Calculated properties

Task: estimate the HSE06 result for Cs3W2NCl10 (space group I4/mmm, no. 139).
Answer: largest unsigned sphere-projected magnetic moment among tungsten sites 0.45 μ_B and largest unsigned sphere-projected magnetic moment among nitrogen sites 0.30 μ_B

Task: estimate the r2SCAN+U result for AcFePuO6 (space group P312).
Answer: effective mass of holes in the a–b plane 8.7 mₑ

Task: estimate the r2SCAN result for Pt2Ag4Au5 intermetallic (space group C2/m, no. 12).
Answer: product of resistivity and electron mean free path along the least favourable axis 14.9 ×10⁻¹⁶ Ω m²

Q: What does r2SCAN+rVV10 give for NaGaGeTe3 (space group Cmcm, no. 63)?
A: The avg. Bader charge (Na) is 0.86 e, the avg. Bader charge (Ga) is 0.63 e, the avg. Bader charge (Ge) is 0.50 e and the avg. Bader charge (Te) is -0.66 e.

Q: What does r2SCAN give for TbMoO4Br (space group P-1, no. 2)?
A: The K is 55.5 GPa.

Q: What does r2SCAN shifted to the HSE06 gap give for CuZn2F6 (space group P42/mnm)?
A: The n(0) is 1.51, the high-frequency dielectric constant ε∞ is 2.27, the optical constant n at 589 nm is 1.52, the static electronic birefringence is 0.001, the 589 nm birefringence is 0.001 and the Abbe number (νd) is 73.

Q: What does r2SCAN give for titanium cobalt ruthenium germanide (TiCoRuGe) (space group F-43m, no. 216)?
A: The unscreened intraband plasma energy is 2.91 eV, the position of the lowest plasmon resonance is 19.09 eV, the total solar absorptance of an opaque surface is 51 %, the T_vis of a 10 nm film is 22 % and the absorptive part ε2 of the interband dielectric function averaged from 800 to 2500 nm is 15.

Task: estimate the r2SCAN result for ScCu8In3 (space group R3m).
Answer: average Bader volume per Sc atom 11.0 Å³, average Bader volume per Cu atom 13.5 Å³ and average Bader volume per In atom 18.4 Å³

Q: What does r2SCAN give for scandium iridium silicide (Sc2Ir12Si7) (space group P-6, no. 174)?
A: The product of resistivity and electron mean free path along the least favourable axis is 67.6 ×10⁻¹⁶ Ω m².

Q: What does r2SCAN+rVV10 give for Cs2CaPuBr6 (space group Fm-3m)?
A: The Pu magnetic moment is 5.48 μ_B.

Task: estimate the HSE06 result for Li7NpS6 (space group R3).
Answer: calculated bandgap 1.97 eV

Task: estimate the r2SCAN result for scandium hafnium silicide (ScHf2Si2) (space group P4/mbm, no. 127).
Answer: net magnetic moment μ 0.14 μB per atom

Task: estimate the r2SCAN result for Pt2AsO6 (space group P42/mnm, no. 136).
Answer: formation energy -0.77 eV per atom

Q: What does r2SCAN give for zirconium vanadium germanide (Zr3V2Ge3) (space group P63/mcm, no. 193)?
A: The log-log slope of magnetic moment versus volume is 2.12 and the K is 130 GPa.

Q: What does r2SCAN+rVV10 give for BaCuAs (space group I41md)?
A: The 5p-projected electron count per Ba site in the occupied bands is 6.0, the barium 5p band centre (filled states only, valence band top at zero) is -13.23 eV, the 3d-projected electron count per Cu site in the occupied bands is 9.8, the copper 3d band centre (filled states only, valence band top at zero) is -2.68 eV, the 4s-projected electron count per As site in the occupied bands is 1.8 and the arsenic 4s band centre (filled states only, valence band top at zero) is -10.17 eV.

Q: What does r2SCAN give for V2CuGa (space group Pmmm)?
A: The volume per atom is 13.4 Å³ per atom.